DFT results

With r2SCAN, we obtain for an O atom (bonded to 2 Ga and 1 Zn; 3.61 Å from the defect) at an O vacancy holding one H (charge +1; as H on metal; the missing O was bonded to 2 In and 1 Ga; nearest metals Ga at 1.9 Å, In at 2.4 Å, In at 2.9 Å, Zn at 3.3 Å and Zn at 4.0 Å) in amorphous InGaZnO4 of low density (4.75 g/cm³) (remark: not checked against measurements; a learned potential made the glass; without the cell's charged background, about 0.2 eV higher per unit of positive charge; with the core hole its sign may differ) an O 1s binding energy shift in the initial-state approximation, relative to the O mean in the pristine film of 0.51 eV and an O 1s BE shift (initial state only, same atom, defective minus pristine) of -0.04 eV.